## a regular Si-Si bond with added H near the interface of SiO2 on Si0.5Ge0.5(001) strained to Si, 1.6 Å into the Si0.5Ge0.5 from interface 1
r²SCAN results
remark: one site in one model; shallow levels aren't counted; its depth differs with its charge
stable charge state at the VBM of Si$_{0.5}$Ge$_{0.5}$: 1 e
thermodynamically stable charge state at E$_{F}$ = E$_{CBM}$ in Si$_{0.5}$Ge$_{0.5}$: -1 e